Calculated properties

Ir2CdAl (#123) | vdW-DF3-opt2 (remark: without LO-TO splitting) | highest phonon wavenumber at q = 0 (without LO–TO splitting) 339 1/cm